antiparallel 2L SnS2 at the AbC AcB → AbC BaC sliding midpoint, +2% equibiaxial strain, bottom-up stacking notation, uppercase anions | HSE06-D3(BJ) on r2SCAN+rVV10 geometries (remark: not checked against measurements; sensitive to the layer spacing, which this method didn't relax) | total energy relative to the AbC AcB stacking: 27.33 meV per unit cell
antiparallel bilayer of HfSe2 with its upper layer shifted 1/6 of the cell's long diagonal from AbC CbA stacking, at +2% biaxial strain, sites lettered from the bottom, anions in capitals, AbC AcB is at 1/3 | r2SCAN+rVV10 (remark: not checked against measurements) | total energy relative to the AbC AcB stacking: 42.07 meV per unit cell | vdW gap d_vdW (atomic plane to atomic plane): 3.506 Å | electrostatic potential difference (vacuum above minus vacuum below): 10.9 mV